{"formula": "Sc2GeSiO7", "sg": "Cm", "xc": "DFT (r2SCAN)", "average electron effective mass [m_e]": 2.17}
{"formula": "SZO", "sg": "Cm", "xc": "GLLB-SC", "average electron effective mass [m_e]": 1.08}
{"formula": "KRbBrI", "sg": "P4/mmm", "case": "ε_biax = +3.6% in the (001) plane", "xc": "revPBE+D3", "average electron effective mass [m_e]": 0.41}
{"formula": "MgZnO2", "sg": "P-4m2", "case": "+2.4% biaxial strain in the (001) plane, other dimensions held", "xc": "GLLB-SC", "average electron effective mass [m_e]": 0.34}
{"formula": "reidite (zirconium silicate)", "sg": "I41/a", "case": "ε_biax = +2% in the (100) plane", "xc": "DFT (r2SCAN)", "remark": "doubtful", "average electron effective mass [m_e]": 3.78}
{"formula": "SnZrSr2O6", "sg": "P4/mmm", "xc": "optB88-vdW", "average electron effective mass [m_e]": 0.32}
{"formula": "NbTaCs2O6", "sg": "Pmm2", "case": "biaxially strained by -3.6% in the (001) plane, cell otherwise fixed", "xc": "DFT (r2SCAN)", "remark": "doubtful", "average electron effective mass [m_e]": 0.56}
{"formula": "LiPN2", "sg": "I-42d", "xc": "optB88-vdW", "average electron effective mass [m_e]": 0.46}
{"formula": "vacancy-ordered double perovskite potassium hexabromoplatinate", "sg": "Fm-3m", "xc": "DFT (PBE)", "average electron effective mass [m_e]": 0.51}
{"formula": "NbTaNa2O6", "sg": "R-3", "xc": "DFT (PBEsol)", "remark": "doubtful", "average electron effective mass [m_e]": 0.46}
{"formula": "AlInO3", "sg": "R3", "xc": "DFT (r2SCAN)", "average electron effective mass [m_e]": 0.29}
{"formula": "Be2Cd5S7", "sg": "R3m", "xc": "DFT (PBEsol)", "average electron effective mass [m_e]": 0.18}
{"formula": "TiZrPbSnO6", "sg": "Imm2", "case": "ε_biax = +2.4% in the (001) plane", "xc": "DFT (r2SCAN)", "remark": "doubtful", "average electron effective mass [m_e]": 1.03}
{"formula": "Ga3AlO6", "sg": "R3", "case": "ε_biax = +0.8% in the (10-10) plane", "xc": "DFT (PBEsol)", "average electron effective mass [m_e]": 0.27}
{"formula": "KSbSe2", "sg": "P2/c", "xc": "DFT (PBE)", "average electron effective mass [m_e]": 0.39}
{"formula": "Pb2Cs2Br3I3", "sg": "Pmmm", "case": "pressure: 2 GPa", "xc": "DFT (r2SCAN)", "average electron effective mass [m_e]": 0.15}